We ran RPBE on rescaled rev-vdW-DF2 geometries on a layer of atomic O on the Si/Ti-terminated C54-TiSi2(131) surface (axes a < b < c, 5.4 O atoms/nm²) (remark: the same calculation in rev-vdW-DF2 missed its lab check on pure metals) and found that its mean adsorption energy per O atom (O taken from gaseous H2O minus H2, negative if exothermic) is -1.31 eV.